{"formula": "rhombohedral KNbO2", "sg": "R3m", "xc": "PET-OMat-S (machine-learned potential)", "elastic constant C44 [GPa]": 49.65, "Poisson's ratio (Hill average)": 0.262, "longitudinal speed of sound in a polycrystal [km/s]": 6.662, "transverse speed of sound in a polycrystal [km/s]": 3.783, "elastic Debye temperature [K]": 530.4}
{"formula": "tetragonal Rb2CaCl2I2", "sg": "I4/mmm", "xc": "GGA-PBEsol", "formation energy [eV/atom]": -2.01}
{"formula": "triclinic ZnIn2S2TeSe", "sg": "P1", "xc": "SCAN+rVV10", "hole mass (harmonic mean over directions) [m_e]": 0.304}
{"formula": "cubic SbRh3", "sg": "Pm-3m", "case": "(001)-plane biaxial strain: +1.2%", "xc": "PET-OMat-S (machine-learned potential)", "remark": "without LO-TO splitting", "highest zone-center phonon [cm-1]": 210}
{"formula": "rhombohedral double perovskite Ba2BiSbO6", "xc": "RPA@r2SCAN", "formation energy [eV/atom]": -2.27}
{"formula": "tetragonal TiTaRu4Al2", "sg": "P4/mmm", "xc": "WC", "density of states within about 0.2 eV of the Fermi level [states/eV per atom]": 0.630}
{"formula": "tetragonal SrHg2In2", "sg": "I4/mmm", "case": "cell parameters taken from SrHg2Al2", "xc": "PBEsol+D3(BJ)", "density of states within about 0.2 eV of the Fermi level [states/eV per atom]": 0.334}
{"formula": "rhombohedral MgAcSiBr", "sg": "R-3m", "xc": "rVV10", "computed band gap [eV]": 0.83}
{"formula": "tetragonal BaRh2GeAs", "sg": "I4mm", "case": "(001)-plane biaxial strain: +1.5%", "xc": "GGA-PBEsol", "lowest optical phonon at the zone centre (negative if imaginary) [cm⁻¹]": 83.33}
{"formula": "tetragonal Ag2ZnSiS4", "sg": "I-4", "xc": "r²SCAN", "computed smallest direct gap [eV]": 2.280, "lab value": "Ag2ZnSiS4 (Pc): optical gap = 3.28 eV"}
{"formula": "monoclinic AlGa2BSb3As", "sg": "Pm", "xc": "GGA-PBEsol", "formation energy [eV/atom]": 0.04}
{"formula": "triclinic AsP3O4F4", "sg": "P1", "xc": "r2SCAN+D3(BJ)", "lowest optical phonon at the zone centre (negative if imaginary) [cm⁻¹]": 56.80}